DFT results

With MACE-MPA-0 (machine-learned potential), we obtain for GeHfSiO₆ in No. 3 (remark: doubtful: the cell and its end members may not have kept one structure) a mixing energy relative to GeSi₂O₆ and GeHf₂O₆ in the C222 structure of -0.246 meV atom⁻¹.